First-principles data

Compound; Space group; Case; Functional; Remark; Result
cubic MoCo4Pt; F-43m; +1% biaxial strain parallel to (001); DFT-LDA; -; "N(E) within ~0.2 eV of EF 1.491 states/eV per atom; spin polarisation near the Fermi level -53.76 %; largest single-site spin moment (m_max) 0.613 μB; E_MCA (positive: easy axis, negative: easy plane) 0.013 meV atom⁻¹; magnetocrystalline anisotropy energy density (positive for an easy axis) 0.184 MJ/m³; atomic orbital magnetic moment (most magnetic element) 0.028 μB"
tetragonal YGe2; I41/amd; -; DFT (r2SCAN); -; E_form -0.58 eV/atom
triclinic Fe4As3PSe4; P-1; P-1 atomic arrangement with 50% mixed pairs; DFT (PBEsol); -; E_form -0.44 eV/atom
trigonal Nb3TiSi2Sn2; P-3m1; P-3m1 atomic arrangement with 5% mixed pairs; hybrid DFT (HSE06); -; N(E) within ~0.4 eV of EF 0.397 states/eV per atom
Zr2Fe2GeSb; I-42d; spins ferromagnetic; v2-sregTM; -; "N(E) within ~0.4 eV of EF 0.579 states/eV per atom; spin polarisation near the Fermi level -70.38 %; largest single-site spin moment (m_max) 1.584 μB"
rhombohedral Zr2Co3Ni; R-3m; -; hybrid DFT (HSE06); -; volume 13.3 Å³ per atom
orthorhombic Hf3Nb3N4O6; Amm2; -; DFT (PBEsol); doubtful: the average over energy may be far from the value at the Fermi level itself, and can even change the other way; N(E) within ~0.4 eV of EF 0.268 states/eV per atom
MnPtNi2; P4/mmm; -; DFT (PBEsol); -; volume 12.1 Å³ per atom
cubic Cd3In; Pm-3m; +2.4% biaxial strain parallel to (001); DFT (r2SCAN); -; "N(E) within ~0.2 eV of EF 0.341 states/eV per atom; average vF 14.14 10⁵ m/s; direction-averaged in-plane stress σip (positive for tension) 1.981 GPa"
FeIr2Al4; P42/mmc; -; SCAN; doubtful: it includes the strain energy of another functional's geometry; energy relative to the ordered I4/mmm structure 5.182 meV atom⁻¹
Fe6OF11; Amm2; -; DFT (r2SCAN); -; largest single-site spin moment (m_max) 4.020 μB
trigonal Si2Ge3C; P3m1; -; DFT (PBEsol); -; volume 17.9 Å³ per atom
orthorhombic Ta5Fe; Cmmm; -; DFT (r2SCAN); -; "N(E) within ~0.2 eV of EF 0.957 states/eV per atom; spin polarisation near the Fermi level 6.39 %; largest single-site spin moment (m_max) 1.691 μB"
Pt3Ag5; R-3m; -; DFT (r2SCAN); -; "elastic modulus C44 33.10 GPa; polycrystalline Poisson's ratio ν (Hill average) 0.368; longitudinal sound speed in the polycrystalline material 3.932 km s⁻¹; polycrystalline transverse sound velocity 1.796 km s⁻¹; Debye characteristic temperature from elastic data 237.5 K"
orthorhombic BaAg2SiO3Se; Cmm2; -2% biaxial strain parallel to (100); PET-MAD-S 1.6 (machine-learned potential); -; "strain energy per atom 4.220 meV atom⁻¹; direction-averaged in-plane stress σip (positive for tension) -1.941 GPa"
monoclinic ordered CsTe0.75Se0.25; Pm; -; DFT (PBEsol); -; volume 41.4 Å³ per atom
monoclinic Sr2ZrPbO6; C2/m; -; hybrid DFT (HSE06); -; calculated band-gap energy 3.79 eV
orthorhombic In7P3As3Sb; Imm2; -; DFT (PBEsol); -; volume 27.8 Å³ per atom
monoclinic SnPTe3; P21/m; -; PET-MAD-S 1.6 (machine-learned potential); without LO-TO splitting; highest phonon wavenumber at q = 0 (without LO–TO splitting) 300 cm^-1
monoclinic ordered Mg0.125Zn0.875O; Cm; +1.6% biaxial strain parallel to (100); HSE06@PBE; -; calculated Eg (direct) 2.766 eV
permingeatite (Cu3SbSe4); -; +2% axial strain along [001] at fixed cross-section; AM05; -; "N(E) within ~0.2 eV of EF 0.417 states/eV per atom; strain energy per atom 2.507 meV atom⁻¹; uniaxial stress (tension positive) 1.636 GPa"
TaPt2Ni; Pmmn; -; DFT (PBEsol); -; E_form -0.69 eV/atom
tetragonal CuGeOS; P4/nmm; -; r²SCAN+rVV10; doubtful: two programs disagree under rev-vdW-DF2; lattice constant c 12.15 Å
tetragonal Ta5Te2; I4/mmm; -; r²SCAN+rVV10; -; N(E) within ~0.2 eV of EF 0.616 states/eV per atom